Calculated properties

| Compound | Space group | Case | Method | Remark | Gallium-69 contact hyperfine constant [MHz] | Dipolar hyperfine coupling T(⁶⁹Ga) (A∥ = A_iso + 2T) [MHz] |
|---|---|---|---|---|---|---|
| monoclinic Ga₂O₃ | - | complex formed by a Li-for-Ga substitution and a H interstitial, charge +1, spin 1, on the Ga site with 4 O at a mean 1.84 Å, about Cs symmetry, nucleus: Ga with 4 O at 1.82 to 1.89 Å, 1.89 Å from the atom with the most spin, mean of 2 alike | PBEsol on HSE06 geometries | the isotropic part lacks core polarization | -34.3 | 0.71 |
| wurtzite GaN | P63mc | Cd on Ga's site next to Zn on Ga's site, charge 0, spin 1, about C1 symmetry, nucleus: Ga with 4 N at 1.90 to 1.95 Å, 3.36 Å from the atom with the most spin | DD-PBE0 on HSE06 geometries | the isotropic part lacks core polarization | -41.9 | 0.87 |